Calculated properties

Pd2SrBaSi2Ge4 (Amm2, No. 38); SevenNet-0 (machine-learned potential); speed of sound (shear waves, polycrystal): 1.590 km s⁻¹; elastic Debye temperature θD: 194.6 K
Zn2CaGe2 (Fmmm, No. 69); MN12-SX; density of states within about 0.4 eV of the Fermi energy: 0.195 states/eV per atom